{"formula": "bare TiN(100) surface", "case": "C atom (in C6H18N3Sn; bonded to 3 H and N; one of 6 alike) of the adsorbed product of the step Sn(NMe2)4 → Sn(NMe2)3* + NMe2*, at a coverage of 0.86/nm²", "xc": "r2SCAN ΔSCF on r2SCAN+rVV10 geometries", "remark": "not checked against measurements; the product may have lower forms", "ΔEB(C 1s), initial-state part (vs. C bound to 3 H and N in gas-phase Sn(NMe2)4, adsorbate-free surface WF added) [eV]": 0.15}
{"formula": "amorphous multicomponent oxide with In, Ga and Zn cations in a mole ratio of 5:1:3", "case": "metal atom (of those within 4 Å) whose 1s level changes most at an O vacancy (charge +2)", "xc": "LAK on r2SCAN geometries", "remark": "such values missed their lab check; a learned potential made the glass; most sites include a lasting rearrangement of the glass", "⁶⁷Zn nuclear quadrupole coupling constant C_Q (mean absolute value, 13 sites with Zn in that position) [MHz]": 37.6, "min abs(C_Q) of ⁶⁷Zn over 13 sites where the atom is Zn [MHz]": 13.5, "greatest magnitude of C_Q = e²qQ/h for ⁶⁷Zn among 13 sites where the species is Zn [MHz]": 57.2, "⁶⁷Zn NQCC (C_Q) magnitude scatter (1σ, N = 13 Zn sites) [MHz]": 16.1, "average absolute quadrupolar coupling constant C_Q of Zn-67, 6 sites bonded to 3 O [MHz]": 51.6, "average absolute quadrupolar coupling constant C_Q of Zn-67, 6 sites bonded to 4 O [MHz]": 26.0}